cubic antiperovskite K$_{3}$OBr, compare: mixture; LDA; calculated LDA band gap: 0.84 eV